Calculations on tetragonal Nb₅W₄ (I4/mmm) (-1% biaxial strain in the (001) plane) with DFT (r2SCAN) yield an out-of-plane strain ε⊥ for the (001) orientation of 1.013 %.

With DFT (r2SCAN), we obtain for tetragonal ScPt₅In₂ (I4/mmm) (+0.75% biaxial strain in the (001) plane) an out-of-plane strain ε⊥ for the (001) orientation of -0.891 %.

With DFT (r2SCAN), we obtain for tetragonal TiPdSi₂ (P4/mmm) (-1% biaxial strain in the (001) plane) an out-of-plane strain ε⊥ for the (001) orientation of 1.028 %.

Calculations on tetragonal Fe₄CoGa₅ (P4/mmm) (-1% biaxial strain in the (001) plane) with DFT (PBEsol) yield an out-of-plane strain ε⊥ for the (001) orientation of 1.241 %.

With hybrid DFT (HSE06), we obtain for α-Zn3P2 (P42/nmc) (-1% biaxial strain in the (001) plane) an out-of-plane strain ε⊥ for the (001) orientation of 0.952 %.

Calculations on LaAg2O4 (I41/a) (+0.75% biaxial strain in the (001) plane) with DFT (r2SCAN) yield an out-of-plane strain ε⊥ for the (001) orientation of -0.582 %.

Calculations on tetragonal GaAl₄As₂Sb₃ (I4̄m2) (-1.5% biaxial strain in the (001) plane) with hybrid DFT (HSE06) yield an out-of-plane strain ε⊥ for the (001) orientation of 1.381 %.

Calculations on tetragonal NbF₄ (niobium tetrafluoride) (I4/mmm) (+1% biaxial strain in the (001) plane) with r2SCAN+D3(BJ) yield an out-of-plane strain ε⊥ for the (001) orientation of -0.086 %.

With DFT (PBEsol), we obtain for tetragonal YFeB (P4/nmm) (+1% biaxial strain in the (001) plane) an out-of-plane strain ε⊥ for the (001) orientation of -0.910 %.

Calculations on FePt4Zn (P4/mmm) (-3% biaxial strain in the (001) plane) with DFT (PBEsol) yield an out-of-plane strain ε⊥ for the (001) orientation of 3.607 %.

With DFT (r2SCAN), we obtain for tetragonal Sr₂Pt₃AuGa₄ (P4̄m2) (-1% biaxial strain in the (001) plane) an out-of-plane strain ε⊥ for the (001) orientation of 1.484 %.

Calculations on NbMo8 (I4/mmm) (-0.5% biaxial strain in the (001) plane) with DFT (r2SCAN) yield an out-of-plane strain ε⊥ for the (001) orientation of 0.330 %.

With hybrid DFT (HSE06), we obtain for tetragonal Zn₂TiO₄ (zinc orthotitanate) (P4₃22) (-1.5% biaxial strain in the (001) plane) an out-of-plane strain ε⊥ for the (001) orientation of 1.891 %.

With DFT (r2SCAN), we obtain for tetragonal ordered Ta₀.₆₂₅Nb₀.₃₇₅ (P4/mmm) (-0.75% biaxial strain in the (001) plane) an out-of-plane strain ε⊥ for the (001) orientation of 0.866 %.

With DFT (PBEsol), we obtain for orthorhombic Na₂FeC₅N₆H₄O₃ (Pnnm) (-3% biaxial strain in the (001) plane) an out-of-plane strain ε⊥ for the (001) orientation of 2.479 %.

With DFT (r2SCAN), we obtain for tetragonal Sc₅InN₆ (P4/mmm) (-1% biaxial strain in the (001) plane) an out-of-plane strain ε⊥ for the (001) orientation of 0.656 %.

With DFT (r2SCAN), we obtain for tetragonal Mg₂Hg₂ZnTe₅ (I4̄m2) (-1% biaxial strain in the (001) plane) an out-of-plane strain ε⊥ for the (001) orientation of 1.291 %.

Calculations on Y4Ag3Zn (P4/mmm) (-2% biaxial strain in the (001) plane) with DFT (r2SCAN) yield an out-of-plane strain ε⊥ for the (001) orientation of 2.373 %.

Calculations on tetragonal HgTa₂O₆ (P4₂/mnm) (-1.5% biaxial strain in the (001) plane) with hybrid DFT (HSE06) yield an out-of-plane strain ε⊥ for the (001) orientation of 1.526 %.

Calculations on tetragonal Ag₄Al₃ (I4mm) (+1.2% biaxial strain in the (001) plane) with DFT (r2SCAN) yield an out-of-plane strain ε⊥ for the (001) orientation of -1.817 %.

Calculations on tetragonal Mg₂AuInS₄ (I4̄2m) (+1% biaxial strain in the (001) plane) with hybrid DFT (HSE06) yield an out-of-plane strain ε⊥ for the (001) orientation of -1.478 %.

With DFT (PBEsol), we obtain for Hf5Os4Co (P4/mmm) (+3% biaxial strain in the (001) plane) an out-of-plane strain ε⊥ for the (001) orientation of -1.727 %.

With hybrid DFT (HSE06), we obtain for tetragonal strontium stannate (-1.5% biaxial strain in the (001) plane) an out-of-plane strain ε⊥ for the (001) orientation of 1.083 %.